{"formula": "ordered Hf0.5Ti0.5N", "sg": "C2/m", "case": "C2/m order", "xc": "PBEsol", "atomic volume [Å³/atom]": 10.4}